Simulation summary

1. TiCr2 [Fd-3m], Y substituting for Cr, 1 in 16: PET-OMat-S (machine-learned potential) substitution energy E_sub 3.60 eV
2. SrTl₂SnCl₆ [R3], Se_{Cl} center (site 2 of 2), sublattice concentration 1/18: SCAN+rVV10 (remark: doubtful: it includes the strain energy of another functional's geometry) substitution energy E_sub 2.43 eV
3. TaPt [P4/nmm], Co substituting for Pt, 1 in 16: HSE06 (remark: doubtful: it includes the strain energy of another functional's geometry) substitution energy E_sub 2.14 eV
4. MoPt2Cu [P4/mmm], Re substituting for Mo, 1 in 8: PET-MAD-S 1.6 (machine-learned potential) substitution energy E_sub 0.60 eV